First-principles data

uncovered (110) surface of SnO₂ with the rutile structure, ordered monolayer of the carboxylic acid C12H22O2 (R-COOH → RCOO* + H*, R = undec-10-enyl, H* on a surface anion), areal density 2.33 nm⁻², 1-molecule supercell by rev-vdW-DF2 (remark: this kind of calculation missed its lab check; sensitive to the slab's thickness) => d_SAM (top uncoated-surface atom to top adsorbate atom, excl. H) 7.5 Å
4H-SiC, Be_C center, 4H, +1 charge state, spin-3/2, quasi-cubic (k) C site, C3v point symmetry by DD-PBE0 on HSE06 geometries (remark: this charge is never the stable one) => combined contribution of all beryllium atoms to the net spin magnetisation 0.95 electrons, combined contribution of all carbon atoms to the net spin magnetisation 0.97 electrons, combined contribution of all silicon atoms to the net spin magnetisation 1.08 electrons
ZrSiO₄ (I4₁/amd, #141), Ti_Si center by DD-RSH-CAM (remark: less sure for a partly filled d or f shell; this method missed its lab check) => trap level Et − Ev (0/-) 6.06 eV, trap depth Ec − Et (0/-) 1.93 eV
a-GaZnO (Ga:Zn = 5:1), Ga atom (bonded to 4 O and 1 H; to 5 O without the defect; 1.77 Å from the defect) at an O vacancy holding one H (charge +1; as H on metal; the missing O was bonded to 3 Ga; nearest metals Ga at 1.9 Å, Ga at 2.0 Å, Ga at 2.3 Å, Ga at 3.4 Å and Ga at 3.4 Å) by LAK on r2SCAN geometries (remark: such values missed their lab check; a learned potential made the glass) => C_Q(⁷¹Ga) 7.3 MHz